First-principles data

VFeRuAl (P4/nmm), (100) surface, no spin | r²SCAN | surface energy per unit area 3.01 J m-2
Cs$_2$MgZn$_2$Te$_4$ (Ibam) | HSE | calculated band-gap energy 3.03 eV
Y$_3$Ge$_5$Br (Pmmn) | GGA-PBEsol | volume 21.3 Å^3/atom
HfTi2Nb2Sn2B8 (P-6m2) | r²SCAN | formation energy from the elements -0.79 eV per atom
(0001) Cs$_2$K$_4$SeS$_2$ surface (P$\bar{3}$m1) | r²SCAN | IE (semilocal DFT) 2.54 eV | E$_{vac}$ − E$_{CBM}$ (semilocal DFT) 0.07 eV
HgCdBe$_2$Se$_4$ (I$\bar{4}$) | r²SCAN+rVV10 | ionisation energy of a hydrogen-like donor 19.1 meV | hydrogenic donor radius 32.4 Å | static relative permittivity ε$_r$ screening a point charge 11.7
GdBi$_{30}$CrSe$_{40}$S$_8$ (P1) | r²SCAN+rVV10 | E$_{compound}$ − E$_{competing}$ phases 103 meV/atom
Ru$_4$Zn$_2$Si$_3$ (P4/mmm) | r²SCAN | K$_0$ 208 GPa
Cs$_4$MgCd$_5$Te$_8$ (I222) | r²SCAN+rVV10 | density 5.22 g/cm³ | E$_{compound}$ − E$_{competing}$ phases 0 meV/atom | E$_{coh}$ 2.69 eV per atom
CuNbS3 (Pnma) | r²SCAN | magnetic moment per atom 0.00 μ_B/atom
RbCu2TaTe4 (Ama2) | r²SCAN+rVV10 | shear modulus μ 9 GPa | E-modulus 24 GPa
Ni$_9$As$_8$ (Fm$\bar{3}$m) | GGA-PBEsol | shear modulus μ 47 GPa | E-modulus 124 GPa
TlY$_2$CuO$_4$ (P$\bar{3}$m1) | HSEsol | formation energy from the elements -2.51 eV per atom
NbCuSi (P4/nmm), elements: metals | r²SCAN | lowest antisite pair formation energy 2.14 eV
(100) Nb$_5$Se$_2$S$_2$ surface (P4$_2$/n) | r²SCAN | surface energy per unit area 0.81 J m-2
Sr$_5$La$_2$Pd$_{17}$ (P3m1), neutral palladium vacancy (V$_{\mathrm{Pd}}$) | r²SCAN | vacancy-induced change in total magnetic moment 0.00 μ_B